DFT results

## amorphous InGaZnO4 (cooled at 270 K/ps), Ga atom (bonded to 6 O at 1.89 to 2.16 Å), defect-free, quenched sample 8
LAK on r²SCAN geometries results
remark: such values missed their lab check; a learned potential made the glass
⁷¹Ga NMR quadrupolar coupling parameter C_Q: -7.3 MHz